Calculated properties

An ordered monolayer of the carboxylic acid C7H5F9O2 (R-COOH → RCOO* + ½ H2, R = 1H,1H,2H,2H-perfluorohexyl) on clean Au(111) single-crystal surface (2.29 molecules per nm², 1 per cell) was studied in rev-vdW-DF2 (remark: not checked against measurements; without the herringbone reconstruction), where its reaction energy per molecule (from the uncoated surface and the gas, negative if favourable) equals -0.15 eV, its reaction energy per area (from the uncoated surface and the gas, negative if favourable) equals -0.3 eV/nm² and its work function of the uncoated surface equals 5.48 eV.

A Zn atom (bonded to 4 O at 1.90 to 2.02 Å) (the lower in coupling of 2 such) in amorphous ternary oxide containing indium and zinc in a mole ratio of 2 to 1 (defect-free, quenched sample 8) was studied in r²SCAN with semicore states (remark: such values missed their lab check; a learned potential made the glass; the sign means little, as η is near 1), where its quadrupole coupling C_Q of ⁶⁷Zn equals -20.2 MHz.

Within DD-r²SCAN, a Bi–Te defect pair (Bi_{Si}–Te_{Si}) in diamond cubic Si (net spin 0 μB at charge +1 and 1 μB at charge 0) (remark: it has rearranged away from the named sites; such values missed their lab check) is found to have a vertical emission energy if radiative (electron capture at charge +1) of 0.12 eV, a vertical photoionization energy (electron release from charge 0) of 0.20 eV, a vertical emission energy if radiative (hole capture at charge 0) of 0.95 eV and a vertical photoionization energy (hole release from charge +1) of 1.03 eV.

the aqueous [Ni(H2PO4)3(H2O)3]⁻ ion (octahedral, triplet, ligand bound by 3 phosphoryl O, protonated at phosphoryl O ×6; ligand, in any protonation state: phosphate) was studied in B3LYP-D4/C-PCM with no outer waters, where its highest harmonic wavenumber equals 3831 cm-1.